Simulation summary

Ca2InGe [Amm2]
functional: r2SCAN
electronic density of states at the Fermi level N(EF): 0.23 per eV per atom